First-principles data

[DFT-LDA] 4L GaSe (AbbA/BccB/AbbA/BaaB), sites labeled bottom to top, uppercase for anions and lowercase for cations (remark: not checked against measurements): valence band edge referenced to the upper vacuum level = -5.322 eV, conduction band edge with respect to the vacuum level above the slab = -4.127 eV
[HSE] interstitial H in amorphous In-Ti oxide (In:Ti = 5:1) (remark: a learned potential made the glass; not checked against measurements; some of its traps are shallow in r2SCAN, and may ionise in a larger cell): σ[E(OH + 2 adjacent trapped e⁻) − E(hydride)] across sites for q = -1 = 0.41 eV
[r2SCAN molecular dynamics] surface obtained by adding 6.1 H atoms per nm² to bare Cu(111), recoil ejection of CuH from the surface, outward-normal kick to the whole CuH group incl. shared ligands, 9 Cu-Cu, 1 Cu-H and 2 H-Cu bonds to the surface, Cu 0.94 Å below the highest atom, 0.66 nm² cell, 0 K, single trajectory at 5.365 eV recoil, departing fragment = kicked atoms plus ligands still attached, minus any that broke away: spin moment integrated in the departing fragment's atomic spheres at 13.99 fs = 0.00 Bohr magnetons, spin moment integrated in the departing fragment's atomic spheres at 27.11 fs = 0.00 Bohr magnetons, spin moment integrated in the departing fragment's atomic spheres at 40.22 fs = 0.00 Bohr magnetons, spin moment integrated in the departing fragment's atomic spheres at 55.62 fs = 0.00 Bohr magnetons, spin moment integrated in the departing fragment's atomic spheres at 75.42 fs = 0.00 Bohr magnetons, spin moment integrated in the departing fragment's atomic spheres at 99.62 fs = 0.00 Bohr magnetons
[r2SCAN+rVV10] wurtzite ZnS with Cd on 33.3% of the cation sites, stress-free, one quasi-random Zn32Cd16S48 cell, lowest unconstrained path found for polarization reversal in 48 formula units (remark: not checked against measurements): barrier height for polarization switching = 81.1 meV per formula unit
[r²SCAN] a-In-Ga-O (cation ratio In:Ga = 1:1), O atom (bonded to 1 In and 2 Ga; 2.70 Å from the defect) at interstitial H (charge -1; as H on metal; nearest metals Ga at 1.8 Å, In at 1.9 Å, In at 3.0 Å, In at 3.6 Å and In at 3.7 Å) (remark: not checked against measurements; a learned potential made the glass; usually not the lowest form at this charge; includes a lasting rearrangement of the glass; without the cell's charged background, about 0.2 eV higher per unit of positive charge; with the core hole its sign may differ): initial-state O 1s core-level shift (CLS) from the mean O binding energy in the defect-free film = -0.16 eV, change in the atom's initial-state O 1s binding energy on introducing the defect = 0.27 eV
[LAK on r2SCAN geometries] a-Ga-Zn-O (cation ratio Ga:Zn = 1:1), O atom (bonded to 1 Ga and 3 Zn; 4.00 Å from the defect) at an O vacancy (charge +2; the missing O was bonded to 2 Ga and 2 Zn; nearest metals Ga at 2.2 Å, Zn at 2.4 Å, Zn at 2.5 Å, Ga at 2.6 Å and Ga at 3.2 Å) (remark: such values missed their lab check; a learned potential made the glass): electric quadrupole coupling constant C_Q of the O-17 nucleus = 2.51 MHz
[HSE06 ΔSCF on r2SCAN geometries] zinc-blende ZnS [F-43m], Ag on Zn's site next to Cl on S's site, charge 0, atom: S with 3 Zn at 2.28 to 2.30 Å and 1 Ag at 2.44 Å, 2.4 Å from the defect (remark: such values missed their lab check, which had only other elements): change in sulfur 2p binding energy from its perfect-crystal value = -0.42 eV
[r2SCAN on HSE06 geometries] 2H-aluminium nitride, Mg-for-Al substitution next to a Ca-for-Al substitution (Mg_Al–Ca_Al), charge -1, spin 1/2, about Cs symmetry, nucleus: Al with 4 N at 1.88 to 1.90 Å, 3.22 Å from the atom with the most spin: quadrupole coupling constant C_Q(²⁷Al) = 2.22 MHz, N↑ − N↓ in the atom's Voronoi cell = -0.001 electrons
[rev-vdW-DF2 on r2SCAN+rVV10 geometries] a-ZnSnO₃, reaction Zn-O + H2 → Zn-H + H-O of one molecule with one Zn-O bond, one representative 2.07 Å bond forming angles of 80°, 109° and 125° at O, with 4 O ligands on the attacked Zn and 3 Zn and 1 Sn on the leaving O (remark: not checked against measurements; a learned potential made the glass; other bonds change too; the search is unsure in glasses with a metal; the energy may include a settling of the glass): energy of the unreacted molecule adjacent to the bond vs. the isolated molecule and guest-free glass = 0.76 eV
[r2SCAN+rVV10] unsupported 6-cation-layer ZrO₂ (010) slab cleaved from the antipolar Pbca phase, indexed with a = 10.1 Å, b = 5.3 Å, c = 5.1 Å, 2 × (O → NH) per 51 Å² on each surface (remark: not checked against measurements): interlayer relaxation between cation layers 1 and 2 relative to the bulk (numbered from the surface, averaged over both faces) = -6.3 %, interlayer relaxation between cation layers 2 and 3 relative to the bulk (numbered from the surface, averaged over both faces) = 0.6 %, interlayer relaxation between cation layers 3 and 4 relative to the bulk (numbered from the surface, averaged over both faces) = 0.2 %
[rev-vdW-DF2] β-Si₃N₄(0001) with 6.0 NH₂/nm² and 6.0 NH/nm², band of the scissor of CH2 bonded to two C (one mode per cell) at the reacting site after the step N-H* + Ru(EtCp)(dmpd) → N-Ru(EtCp)* + Hdmpd (dmpd = 2,4-dimethylpentadienyl), cell area 1.5 nm² (remark: such values missed their lab check in r2SCAN+rVV10; the product may have lower forms): harmonic vibrational frequency = 1413 1/cm
[r²SCAN] a-In-Zn-O (cation ratio In:Zn = 1:1), In atom (bonded to 5 O; 3.89 Å from the defect) at interstitial H (charge -1; as H on metal; nearest metals In at 1.8 Å, In at 2.7 Å, Zn at 2.9 Å, In at 2.9 Å and Zn at 3.5 Å) (remark: not checked against measurements; a learned potential made the glass; the structure isn't a minimum in HSE06; usually not the lowest form at this charge; without the cell's charged background, about 0.2 eV higher per unit of positive charge; with the core hole its sign may differ): initial-state In 1s core-level shift (CLS) from the mean In binding energy in the defect-free film = -0.14 eV, change in the atom's initial-state In 1s binding energy on introducing the defect = -0.02 eV
[r²SCAN] amorphous InGaZnO₄, O atom (bonded to 1 In, 1 Ga and 1 Zn; 3.02 Å from the defect) at an O vacancy holding one H (charge -1; as H on metal; the missing O was bonded to 1 In, 1 Ga and 1 Zn; nearest metals Zn at 1.7 Å, In at 1.9 Å, Ga at 2.3 Å, Ga at 2.6 Å and Ga at 3.1 Å) (remark: not checked against measurements; a learned potential made the glass; it may ionize in a larger cell; metals trap two of the electrons, and in HSE06 such forms are almost never as stable as charge +1; without the cell's charged background, about 0.2 eV higher per unit of positive charge; with the core hole its sign may differ): initial-state O 1s core-level shift (CLS) from the mean O binding energy in the defect-free film = 0.34 eV, change in the atom's initial-state O 1s binding energy on introducing the defect = 0.28 eV
[r²SCAN] hexagonal lanthanum sesquioxide [P3̄m1], Sr-for-La substitution (Sr_La), charge -1, atom: O with 3 La at 2.33 to 2.41 Å and 1 Sr at 2.44 Å, 2.4 Å from the defect: ground-state partial charge on oxygen from Bader analysis = -1.38 e, shift in the QTAIM atomic charge of O from its value in the defect-free crystal = -0.02 e
[PBE0-D3(BJ)/SMD//B3LYP-D4] the aqueous cleavage of the Si-N bond of Si(NHSiH3)(OH)2-NHSiH3 (a cluster model of silicon nitride) by HF with HCl, 3 further explicit waters, etchant at 1 mol/L, its parts already together, associative path (remark: this method missed its lab check; ωB97M-V's Si-N barriers are far below those from measured etch rates): overall free-energy barrier ΔG‡ (25 °C, largest climb from the reactants or any earlier minimum) = 31.5 kJ mol⁻¹, log10(k_Eyring/s⁻¹) per bond at 25 °C with 1 mol/L pre-associated etchant = 7.3
[ωB97M-V/SMD//B3LYP-D4] aqueous Al-Sb scission with HCl as the etching species (Al(OH)₂(H₂O)-SbH₂ cluster for AlSb), microsolvated by 3 additional H2O, c(preassociated etchant) = 1 mol/L, entering ligand first adds to the metal center (remark: this method missed its lab check; the metal has fewer neighbors than in many solids, so may react far more easily than its film; the metal may hold too few waters; ωB97M-V's barriers on metals are below measured ones): overall free-energy barrier ΔG‡ (25 °C, largest climb from the reactants or any earlier minimum) = 34.0 kJ mol⁻¹, log10(k_Eyring/s⁻¹) per bond at 25 °C with 1 mol/L pre-associated etchant = 6.8
[harmonic transition-state theory on optB88-vdW//rev-vdW-DF2] reaction Ir(Cp)* + O* → Ir(cyclo[CCHCHCHCH])* + OH* on Ir(100) (remark: the same calculation in rev-vdW-DF2 missed its lab check on barriers): log10 of the forward rate constant in s⁻¹ at 200 °C, per site at unit coverages = -2.7, log10 of the forward rate constant in s⁻¹ at 300 °C, per site at unit coverages = -0.1, log10 of the forward rate constant in s⁻¹ at 400 °C, per site at unit coverages = 1.7
[ωB97M-V//ωB97X-D3(BJ)] gas-phase dissociation WOCl4(thf)⁺ → WCl4(thf) + O⁺, thf: tetrahydrofuran (remark: not checked against measurements): dissociation energy at 0 K = 9.87 eV
[one-shot HSE06 on r2SCAN+rVV10 orbitals and geometries] slab model of the orthorhombic Pca21 ZrO₂ (001) surface (free-standing, 6 cation layers), [001] polar axis, 1×2 in-plane cell, 2 × (OH⁻ added to the positive side, H⁺ to the negative side), 1 × Zr→Ba substitution and 1 × O vacancy in each 53 Å² cell, dopants at mid-thickness (remark: not checked against measurements; sensitive to the arrangement of H; the k-mesh can miss a band edge): ionisation energy E_I on the P+ side = 7.16 eV, VBM depth below the vacuum level of the negative polar face = 6.56 eV, electron affinity of the positive polar surface = 2.19 eV, electron affinity E_vac − E_C on the side with negative bound polarization charge = 1.59 eV, computed band gap (counting any surface states) = 4.97 eV
[PBEsol on HSE06 geometries] hafnon (hafnium(IV) silicate), Ti-for-Hf substitution next to a P-for-Si substitution (Ti_Hf–P_Si), charge 0, spin 1/2, about C2v symmetry, nucleus: O with 1 P at 1.52 Å, 1 Hf at 2.16 Å and 1 Ti at 2.62 Å, 2.62 Å from the atom with the most spin, mean of 2 alike: isotropic hyperfine interaction with the oxygen-17 nucleus = -16.7 MHz, uniaxial hyperfine constant b of the oxygen-17 nucleus (A∥ = a + 2b) = -1.19 MHz, quadrupolar coupling constant χ of oxygen-17 = -5.50 MHz, N↑ − N↓ in the atom's Voronoi cell = 0.012 electrons
[r²SCAN] a-In-Ga-O (cation ratio In:Ga = 1:5), O atom (bonded to 2 In and 2 Ga; 2.68 Å from the defect) at an O vacancy holding two H (charge 0; as two H on metals; the missing O was bonded to 3 Ga; nearest metals Ga at 2.0 Å, Ga at 2.1 Å, Ga at 2.5 Å, Ga at 3.4 Å and In at 3.5 Å) (remark: not checked against measurements; a learned potential made the glass; with the core hole its sign may differ): initial-state O 1s core-level shift (CLS) from the mean O binding energy in the defect-free film = -0.20 eV, change in the atom's initial-state O 1s binding energy on introducing the defect = -0.12 eV
[r2SCAN+rVV10] unsupported 6-cation-layer HfO₂ (001) slab cleaved from the antipolar Pbca phase, bare slab with 2 Al replacing Hf in the second cation layer and 1 oxygen vacancy per 52 Å² in-plane cell, indices in the 10.0 × 5.2 × 5.0 Å basis (remark: not checked against measurements; includes a move of the O vacancy to the surface): mean Al ECoN = 4.45, average Al bond length = 1.832 Å, mean net atomic charge of Al from Bader analysis = 2.50 e, distance between the two closest Al atoms = 3.17 Å, d_min(Al–V_O) = 2.63 Å, bond-vector change averaged over bonds far from the dopants = 0.05 Å
[ωB97M-V//ωB97X-D3(BJ)] the gas-phase oxidative addition Pt(CH2CHCH2)2 + N2H4 → Pt(CH2CHCH2)2(NH2)2 (remark: this method missed its lab check on activation energies; spin-contaminated): activation enthalpy ΔH‡ at 298 K for the singlet pathway from isolated reactants = 223.2 kJ mol⁻¹
[optB88-vdW on rev-vdW-DF2 geometries] bare rutile SnO2(110), ordered monolayer of the carboxylic acid C12H25NO2 (R-COOH → RCOO* + H*, R = 11-aminoundecyl, H* on a surface anion), 4.66 molecules per nm², 2 per cell (remark: this kind of calculation missed its lab check; sensitive to the slab's thickness; such changes were mostly too negative; not every molecule is bonded to the surface; protons moved, so the layer isn't quite the equation's product): work function shift ΔΦ on coating (vacuum-level step, excluding band bending) = -3.22 eV